Computed values

transition-state theory on r2SCAN+rVV10 gives H2 adsorbed on a-HfO₂ with chemisorbed Mo(NMe2)3 (OH: 6.7 nm⁻², bound through O, formed from Mo(NMe2)4 + O-H* with HNMe2 released) (1.19 nm² supercell, gas pressure 10 Pa) (remark: not checked against measurements; one patch of a glass that a learned potential made; the precursor's own reaction is doubtful) a log₁₀ of the equilibrium fractional surface coverage of the undissociated molecule at 250 °C, reactions excluded of -8.0.